1. θ-Al2O3 (100) surface, 17.4 Å film: HSE06@PBE ionization potential 8.2 eV
2. MgGeO3 [C2/m], (100) surface, 6.2 Å film: hybrid DFT (HSE06) ionization potential 9.2 eV
3. AlBN2, Ge incorporated on the B sublattice in a sheet, 1 in 8: DFT-LDA ionization potential 3.5 eV
4. A-type Lu2O3 [P-3m1], (0001) surface, 5.7 Å film: DFT (PBEsol) ionization potential 6.4 eV
5. LiOH [P4/nmm], two-dimensional crystal, 2 layers: PBE+D3(BJ) ionization potential 5.0 eV
6. B6N3AsP2 (10-10) surface [P31m], 13.0 Å film: HSE06@PBE ionization potential 4.3 eV
7. GeSb2SeTe3, two-dimensional crystal: DFT (PBE) (remark: doubtful) ionization potential 5.7 eV
8. hexagonal diamond (C), (10-11) surface plane, 8.7 Å film, hydrogen-capped: PBEsol+D3 ionization potential 3.3 eV